crystal  space group  case  theory  lowest q = 0 optical phonon frequency ν_opt (minus sign if imaginary) [cm^-1]
damiaoite (PtIn2)  -  -2.4% biaxial strain in the (111) plane  r2SCAN  134.6
Hf3InN  No. 221  -  PET-OMat-S (machine-learned potential)  99.19
Sc6Sn2N  No. 164  -  MACE-MPA-0 (machine-learned potential)  106.5
K3LiO2  Ibam  -  SevenNet-l3i5 (machine-learned potential)  10.47